DFT results

Formula  System  Method  Remark  Adsorbate binding energy Eb (more negative = stronger binding) [eV]
ZnCl2 adsorbed on hydroxylated wurtzite ZnO(0001), with 5.6 bridging OH per nm²  coverage 0.92 per nm², intact  HSE06-D3//r²SCAN+rVV10  not checked against measurements; the slab has an unscreened polarization field; a bond of the surface opens  -2.99